Simulation summary

r2SCAN run on Cd4S3Se in P-4m2, neutral Se-site vacancy (V_Se), 32-atom simulation cell finished: mean outward shift of the defect site's first shell of neighbours = -0.333 Å, largest shift of a host atom = 0.779 Å
r2SCAN run on VPt4 in C2/m finished: density of states within about 0.4 eV of the Fermi level = 1.086 states/eV per atom